When thermal ALD of Mo on Mo(111) from MoO2(acac)2, then O2, then H2 (doses: 10 Pa for 2 s then 100 Pa for 10 s then 100 Pa for 10 s, with 5 s purges, acac: acetylacetonate) is calculated with a mean-field microkinetic model on rev-vdW-DF2 (worse than guessing on published processes) (remark: this model missed its lab check; the precursor already loosens a ligand as it lands; the model has no sink for the precursor's carbon, so any that stays limits growth; a real surface may go on oxidising; saturation is unsure, as dense layers rebuild the surface; rests on which adsorbates are assumed to crowd each other; the precursor may go on decomposing, so the real window may end far lower; the film may be impure; by-products leave only because the model's crowding weakens their binding), the T_min of the ALD window (scan range 50–400 °C) is 400 °C.

When thermal atomic layer deposition of RhSi from Rh(CH2CHCH2)(CO)2 and then SiH4 on the silicon-terminated RhSi(011) surface (MnP structure, b < a < c) (doses: 10 Pa for 2 s then 100 Pa for 10 s, with 5 s purges) is calculated with a mean-field microkinetic model on RPBE//rev-vdW-DF2 (worse than guessing on published processes) (remark: this model missed its lab check; growth from the precursor alone may be false; the model has no sink for the precursor's carbon, so any that stays limits growth; a dose's limit may be the assumed depth at some temperatures; near this end, the cycles swing, perhaps falsely, and their mean is taken), the T_min of the ALD window (scan range 50–400 °C) is 125 °C.

When Ni deposition on the (111) face of Ni via thermal ALD half-cycles of Ni(acac)2 and N2H4 (doses: 10 Pa for 2 s then 100 Pa for 10 s, with 5 s purges, acac: acetylacetonate) is calculated with a mean-field microkinetic model on optB88-vdW//rev-vdW-DF2 (worse than guessing on published processes) (remark: this model missed its lab check; the model has no sink for the precursor's carbon, so any that stays limits growth; saturation is unsure, as dense layers rebuild the surface), the T_min of the ALD window (scan range 50–400 °C) is 300 °C.

We ran a mean-field microkinetic model on RPBE//rev-vdW-DF2 (worse than guessing on published processes) on thermal ALD of Rh on Rh(211) from Rh(hfac)(CO)2, then H2O (doses: 10 Pa for 2 s then 100 Pa for 10 s, with 5 s purges, hfac: hexafluoroacetylacetonate) (remark: this model missed its lab check; every site acts as a step edge in the model; the precursor already loosens a ligand as it lands; the model has no sink for the precursor's carbon, so any that stays limits growth) and found that its T_min of the ALD window (scan range 50–400 °C) is 150 °C.